Computed values

1. low-density a-InGaZnO4 (ρ = 5.24 g/cm³), O atom (bonded to 1 In and 3 Zn; 3.75 Å from the defect) at an O vacancy (charge 0; the missing O was bonded to 1 In, 1 Ga and 1 Zn; nearest metals Ga at 1.5 Å, In at 1.9 Å, Zn at 3.0 Å, Zn at 3.4 Å and Zn at 3.7 Å): LAK on r²SCAN geometries (remark: such values missed their lab check; a learned potential made the glass) quadrupole coupling C_Q of ¹⁷O 2.08 MHz
2. amorphous SiO2 with 4.1 OH per nm², reaction O-H* + Hf(NEtMe)4 → O-Hf(NEtMe)3* + HNEtMe (first ligand exchange), 1.45 nm² cell: RPBE//r²SCAN+rVV10 (remark: r2SCAN+rVV10 missed its lab check on barriers; a barrierless path may exist; a lower path may exist; one patch of a glass that a learned potential made) activation barrier (from the adsorbed state) 0.20 eV, transition-state energy (relative to the separated reactants) 0.69 eV, reverse barrier (from the adsorbed products) 0.77 eV, overall barrier (largest rise from any state to a later one, desorption included) 0.69 eV